{"formula": "Y6MnBi2", "sg": "#189", "xc": "r²SCAN+rVV10", "net spin moment [μ_B/atom]": 0.15}
{"formula": "LaNdTe3", "sg": "#62", "xc": "r²SCAN+rVV10", "enthalpy of formation [eV/atom]": -1.82}
{"formula": "CuGePSe", "sg": "#160", "case": "(0001) slab", "xc": "the study of adsorption in HSE06+D4 (starting from r²SCAN's structures)", "energy of adsorption of hydrogen from D4-corrected HSE06 [eV]": -0.47}
{"formula": "LiInTeS", "sg": "#24", "xc": "r²SCAN+rVV10", "equilibrium crystal shape (ECS) elongation": 1.1, "flatness of the Wulff polyhedron": 1.029, "percentage of total facet area from the dominant form in the equilibrium morphology [%]": 24, "weighted surface energy of the Wulff shape [J/m²]": 0.53, "nanoparticle formation energy (size 5 nm) [eV/atom]": -0.795, "Wadell sphericity of the Wulff polyhedron": 0.94}
{"formula": "Ba2Zr6BCl17", "sg": "#87", "case": "neutral Va_Cl", "xc": "r²SCAN+rVV10", "vacancy-induced change in total magnetic moment [μB]": 0.96}
{"formula": "Cu7Cd4Ge", "sg": "#2", "xc": "DFT (r2SCAN)", "D_calc [g/cm³]": 9.08, "formation energy ΔEcp relative to the most competing phases [meV per atom]": 107, "cohesive energy Ec [eV/atom]": 2.85, "total density of states (TDOS) at EF [per eV per atom]": 0.24}
{"formula": "Au2CdSn", "sg": "#6", "case": "(110) slab", "xc": "RPBE", "OH adsorption energy using the revised PBE functional of Hammer, Hansen and Nørskov [eV]": 0.43, "OOH adsorption energy using the revised PBE functional of Hammer, Hansen and Nørskov [eV]": 3.72, "RPBE adsorption energy difference (OH minus OOH) [eV]": -3.297}
{"formula": "Ti3GeO8", "sg": "#21", "xc": "HSEsol", "calculated smallest direct gap [eV]": 4.07, "D_calc [g/cm³]": 4.38, "formation energy ΔEcp relative to the most competing phases [meV per atom]": 32}
{"formula": "SrCaSi", "sg": "#62", "case": "(001) slab", "xc": "the study of adsorption in HSE06+D4 (starting from r²SCAN's structures)", "remark": "at this coverage", "energy of adsorption of hydrogen from D4-corrected HSE06 [eV]": -0.42}
{"formula": "In7AlAs8", "sg": "#216", "xc": "r²SCAN+rVV10", "D_calc [g/cm³]": 5.42, "formation energy ΔEcp relative to the most competing phases [meV per atom]": 8, "cohesive energy Ec [eV/atom]": 3.31}
{"formula": "In3Te2Se2", "sg": "#12", "xc": "r²SCAN+rVV10", "net spin moment [μ_B/atom]": 0.00}
{"formula": "Cu2MnTe3", "sg": "P21/m", "case": "(10-1) surface", "xc": "r²SCAN+rVV10", "surface formation energy [J/m²]": 0.19}
{"formula": "Y2Te2S", "sg": "#70", "xc": "r²SCAN+rVV10", "cell volume per atom [Å^3/atom]": 31.1}
{"formula": "Sr5Au2Bi5", "sg": "#12", "xc": "r²SCAN+rVV10", "equilibrium crystal shape (ECS) elongation": 1.03, "flatness of the Wulff polyhedron": 1.1, "percentage of total facet area from the dominant form in the equilibrium morphology [%]": 27, "weighted surface energy of the Wulff shape [J/m²]": 0.579, "nanoparticle formation energy (size 5 nm) [eV/atom]": -0.741, "Wadell sphericity of the Wulff polyhedron": 0.93}
{"formula": "kesterite-type Cu2MgSnSe4", "xc": "r²SCAN+rVV10", "lowest formation energy of an AB + BA antisite defect pair [eV]": 0.14}
{"formula": "Ca5Hg3", "sg": "I4/mcm", "measured": "formation enthalpy -360 kJ/mol (298 K, Knudsen effusion mass spectrometry)", "xc": "r²SCAN+rVV10", "enthalpy of formation [eV/atom]": -0.48}